Computed values

HfZrMo4O16 [C2/m, #12]; HSE06+D3(BJ) (remark: doubtful: it includes the strain energy of another functional's geometry); ZrMo2O8–HfMo2O8 mixing energy (C2/m endmembers as reference): 0.250 meV per atom